Cu3 Ni1 Ti8 (P4/mmm, tetragonal)
functional: r2SCAN
unscreened plasma frequency: 2.87 eV
root-mean-square Fermi velocity: 2.97 ×10⁵ m/s
ρλ: 20.3 ×10⁻¹⁶ Ω m²
plasma frequency along the direction where it is lowest: 2.47 eV
ω<sub>p</sub>,max: 3.05 eV
best-axis ρλ: 16.9 ×10⁻¹⁶ Ω m²

Fe1 Ga1 Ni1 V1 (I-4m2, tetragonal)
functional: r2SCAN
bulk modulus B<sub>0</sub>: 186 GPa

Hf5Ga3B (P63/mcm)
functional: r2SCAN
absorption cross section per unit volume of a small sphere in water from 400 to 700 nm: 16 μm²/μm³
absorption cross section per unit volume of a small sphere in water from 700 to 1350 nm: 5.1 μm²/μm³

C2 P1 S3 Sc6 (C2/m, monoclinic)
functional: r2SCAN
mean Bader charge on scandium atoms: 1.74 e
mean Bader charge on carbon atoms: -2.19 e
mean Bader charge on phosphorus atoms: -1.79 e
mean Bader charge on sulfur atoms: -1.43 e

Co3 Ge2 Sr1 (P6<sub>3</sub>/mmc, hexagonal)
functional: r2SCAN
mean Bader charge on strontium atoms: 1.34 e
mean Bader charge on cobalt atoms: -0.05 e
mean Bader charge on germanium atoms: -0.59 e

Cu2SnSiAs4 (I-4), 119Sn Mössbauer spectrum
functional: r2SCAN
Sn Mössbauer shift δ (w.r.t. CaSnO<sub>3</sub> or SnO<sub>2</sub>): 2.03 mm/s
electric quadrupole splitting at the tin nucleus: 0.12 mm/s
main component V<sub>zz</sub> of the EFG tensor at Sn: -1.43 ×10²¹ V/m²
η<sub>Q</sub>(Sn): 0.00

P2 Pd1 S8 Tl4 (P-1, triclinic)
functional: r2SCAN+rVV10
Tl 6s orbital occupancy per atom: 1.9
centroid of the occupied Tl 6s PDOS (E<sub>VBM</sub> = 0): -3.99 eV
Tl 6p orbital occupancy per atom: 0.9
Pd 4d orbital occupancy per atom: 8.9
centroid of the occupied Pd 4d PDOS (E<sub>VBM</sub> = 0): -2.57 eV
P 3p orbital occupancy per atom: 2.8

Fe1 O6 Rh1 Sb1 (P-31c, trigonal)
functional: r2SCAN+U
bulk-to-shear modulus ratio: 2.19
longitudinal elastic wave velocity (v<sub>l</sub>): 6.93 km s⁻¹
transverse sound velocity: 3.69 km s⁻¹
Debye-averaged speed of sound: 4.13 km s⁻¹
Θ<sub>D</sub>: 554 K
κ<sub>L</sub>,min: 1.6 W m-1 K-1